Calculated properties

Fe2CaP4 (space group I4/mmm, no. 139), no spin; DFT (r2SCAN); ΔEf -0.55 eV atom⁻¹
arsenic nitride (AsN) (space group Pca21, no. 29); r2SCAN+rVV10; ΔEf 0.26 eV atom⁻¹
Fe2CoCs2O6 (space group I-42d, no. 122); r2SCAN+U; ΔEf -1.56 eV atom⁻¹
NiFr3Cl5 (space group P21/m, no. 11); r2SCAN+U; ΔEf -1.81 eV atom⁻¹
VAgCs2S4 (space group Fddd, no. 70); r2SCAN+rVV10; ΔEf -1.16 eV atom⁻¹
Pd8As (space group Cmmm); DFT-PBE; ΔEf -0.17 eV atom⁻¹
FeTaGe (space group Ima2, no. 46), no spin; DFT (r2SCAN); ΔEf -0.12 eV atom⁻¹
NiSrGe (space group P63/mmc, no. 194); DFT (r2SCAN); ΔEf -0.46 eV atom⁻¹